Calculated properties

formula, symmetry, case, theory, remark, step-step repulsion coefficient A (in an energy per length of A/w² for terraces of width w) [meV Å]
cubic Pt, Fm-3m, "type A step (close-packed edge, {100}-type riser) between (111) terraces, no reconstruction, monolayer-high", RPBE on rescaled PBEsol geometries, not checked against measurements; not resolved from the numerical error, 649